[DFT-r2SCAN] AuAlS2 (space group No. 166), neutral S vacancy, 64-atom host supercell: average outward breathing displacement of the defect's nearest neighbours = -0.483 Å, maximum host-atom displacement = 1.970 Å
[PET-OMat-S (machine-learned potential)] SrIrPdGa2 (space group No. 129): shear modulus (VRH average) = 16.27 GPa, modulus of elasticity (Hill average) = 46.13 GPa, elastic modulus C11 = 128.9 GPa, elastic modulus C12 = 59.20 GPa, elastic modulus C13 = 85.94 GPa, elastic modulus C33 = 124.3 GPa